formula & space group & case & theory & remark & result \\
\hline
FrYSe2 & R-3m & +1.6% uniaxial strain along [11-20] & PET-MAD-S 1.6 (machine-learned potential) & - & lowest zone-center optical phonon frequency (negative if imaginary) 37.06 cm^-1 \\
Sc2HfAg & P4/mmm & - & PET-OMat-S (machine-learned potential) & - & bulk modulus K 72 GPa \\
ScB4N5 & I-4m2, no. 119 & - & r²SCAN & - & atomic volume 7.2 Å^3/atom \\
Mg2NbPd3 & P4/mmm & +2% biaxial strain in the (100) plane & N12 & doubtful & strain-induced change in total energy 8.712 meV per atom \\
Pd2MgSr & R-3m, no. 166 & - & HSE & - & formation enthalpy -0.73 eV per atom \\
NaCaAt3 & P63/mmc & at 3 GPa & GAM & without LO-TO splitting & highest optical phonon frequency at Γ 250 cm^-1 \\
PoGa2S4 & I4/m, no. 87 & - & r2SCAN+D3(BJ) & - & average high-frequency dielectric constant 6.592; zero-frequency electronic refractive index (directional average) 2.568; double refraction (ne − no) -0.357 \\
Be2Cd3SSe4 & Imm2 & - & GGA-PBEsol & without LO-TO splitting & highest optical phonon frequency at Γ 505 cm^-1 \\
ZnAu3 & Cmmm, no. 65 & fixed Au3Ag cell & HSE03 & - & computed band-gap energy 0.00 eV \\
SrCrF6 & P312 & - & GGA-PBEsol & - & polycrystalline shear modulus in the Voigt-Reuss-Hill approximation 11.70 GPa; VRH Young's modulus 31.56 GPa; c11 40.39 GPa; c12 24.97 GPa; c13 32.39 GPa; c33 72.45 GPa \\
Ru4C2SSe & P-6m2, no. 187 & - & MACE-MPA-0 (machine-learned potential) & without LO-TO splitting & highest optical phonon frequency at Γ 282 cm^-1 \\
Co2N & Pnnm, no. 58 & [010], [100] shear strain component = +3.6% & r²SCAN & - & mean NN distance 1.857 Å; shortest N–X distance (X in the first shell) 1.833 Å; distance from N to its farthest first-shell neighbor 1.898 Å \\